Compound & Space group & System & Functional & Remark & r2SCAN dissociative adsorption energy of H$_2$O (adjacent fragments) [eV] \\
\hline
LiTmCu4 & F-43m & (110) surface & r2SCAN & on (110), O next to Cu, Li and Tm, H to Cu and Tm & -2.71 \\